Computed values

Nb2SrO6 (P63/mcm)
functional: r²SCAN
remark: has imaginary modes
most imaginary phonon frequency: -102 cm-1
highest phonon frequency: 749 cm-1